Formula	Space group	System	Theory	Volume [Å³/atom]
ordered W$_{0.75}$Mo$_{0.25}$S$_{2}$	P$\bar{6}$m2, No. 187	at 8 GPa	PBE+D3(BJ)	15.8